DFT results

compound  space group  case  functional  remark  result
Gd6TeO12  R-3  -  mBEEF  -  net magnetic moment μ 2.21 Bohr magnetons per atom
MoTa$_3$  Immm  at a pressure of 8 GPa  DFT (r2SCAN)  without LO-TO splitting  top zone-centre optical mode 227 1/cm
F$_3$Sn  C2/m  -  HSE06+D3  -  computed minimum vertical band gap 3.255 eV
CaO$_6$PbSnSr  Pc  -  GAM  -  average volume per atom 14.3 Å3/atom